Computed values

Formula; Space group; Method; Compression modulus [GPa]
orthorhombic La₂AuGe; Amm2; HSE06 hybrid DFT; 65
triclinic Na₂TlBiI₃Br₃; P1; GGA-PBEsol; 14
tetragonal NaAgTe; P4/nmm; GGA-PBEsol; 33
TiNbRu; I4mm; PET-MAD-S 1.6 (machine-learned potential); 166
LaGeTaO6; P-31c; MACE-MPA-0 (machine-learned potential); 136
orthorhombic SnSi₃O₈; Cmmm; r2SCAN meta-GGA; 279
antiperovskite Sc₃CSn; -; PET-OMAD-S (machine-learned potential); 103
rhombohedral Pb₃ZnSe₂Te₂; R3̄m; GFN1-xTB (tight binding); 74
monoclinic PdPt₅Ag₂; P2/m; PET-OMAD-S (machine-learned potential); 213
trigonal CdZn₅S₅Se; P3m1; PET-MAD-S 1.6 (machine-learned potential); 69
orthorhombic LaMn₂Ge₂N; Cmmm; r2SCAN meta-GGA; 92
orthorhombic AgHg₂BSe₂S₂; Pmn2₁; GGA-PBEsol; 66
rhombohedral YCuOS; R3̄m; GGA-PBEsol; 125
cubic Mo₆PtRh; Pm3̄; PET-OMAD-S (machine-learned potential); 265
monoclinic Sn₂Pb₂S₃Se; Cm; GGA-PBEsol; 55
Sr2PdAl; R3m; PET-OMat-S (machine-learned potential); 37
trigonal Ta₃Nb₃CN₂; P3m1; GGA-PBEsol; 264
tetragonal TaPd₂Pt; P4/mmm; GGA-PBEsol; 252
monoclinic CsRb₂InBr₂Cl₂; P2/m; PET-OMat-S (machine-learned potential); 13
tetragonal BeCdSn₂As₄; I4̄; r2SCAN meta-GGA; 62
monoclinic LuSbO₄; P2/c; GGA-PBEsol; 103
rhombohedral Al₇P₂As₄Sb; R3m; GGA-PBEsol; 72
tetragonal Ru₂Ni₃Ag; P4/mmm; GGA-PBEsol; 228
Rb2PdF3I; Amm2; GGA-PBEsol; 21